Ni4Cd3Al (I4/mmm); DFT-LDA; calculated Eg: 0.00 eV
hexagonal SrO (P6₃/mmc), +1% biaxial strain in the (11-20) plane; DD-r2SCANH; calculated Eg: 5.55 eV; vs observed: unstrained SrO (Fm-3m): band gap 5.7 eV